First-principles data

NpSi2 in C2/c, Sc substituting for Np, 1 in 8; DFT-PBEsol; lattice parameter along the a axis 5.463 angstrom; b 5.457 angstrom; unit cell dimension c 7.531 angstrom; ⟨dNN⟩ (dopant site, 12-fold coordination) 2.981 angstrom; volume change per atom -0.703 %
Cs2F4O2Os(010) surface in C2/m, d_slab = 12.6 Å; vdW-DF-cx; ionisation energy 4.4 eV